Compound & Symmetry & Method & Magnetic moment [μB per atom] \\
\hline
VCoIr & P6₃/mmc, hexagonal & DFT (r2SCAN) & 0.00 \\
ScTa2O6 & P321 & DFT (r2SCAN) & 0.11 \\